Calculated properties

## reaction Hacac* → acac* + H* on Ni/Si-terminated NiSi(010) (axes b < a < c), Hacac: acetylacetone (enol), acac: acetylacetonate
rev-vdW-DF2 results
transition-state O–H bond length for the bond being broken: 1.42 Å
imaginary frequency of the transition state (magnitude, rigid slab): 702 cm-1
Bader charge on the adsorbate in the transition state (net): -1.87 e
zero-point vibrational energy correction to the forward reaction barrier: -0.19 eV

## the reaction HCOOH* → HCOO* + H* on Ir(111) precovered with 1.9 hfac per nm², 1.61 nm² cell, hfac: hexafluoroacetylacetonate
rev-vdW-DF2 results
transition-state O–H bond length for the bond being broken: 1.61 Å
imaginary frequency of the transition state (magnitude, rigid slab): 247 cm-1
Bader charge on the adsorbate in the transition state (net): -0.32 e
zero-point vibrational energy correction to the forward reaction barrier: -0.16 eV

## CH<sub>3</sub>CH(CH<sub>3</sub>)OH* → CH<sub>3</sub>CH(CH<sub>3</sub>)O* + H* on Rh(111) precovered with 1.3 hfac nm⁻², 1.57 nm² cell, hfac: hexafluoroacetylacetonate
rev-vdW-DF2 results
remark: the barrier may be too high, as the path starts above the reactants' lowest state
transition-state O–H bond length for the bond being broken: 1.56 Å
imaginary frequency of the transition state (magnitude, rigid slab): 661 cm-1
Bader charge on the adsorbate in the transition state (net): -0.13 e
zero-point vibrational energy correction to the forward reaction barrier: -0.28 eV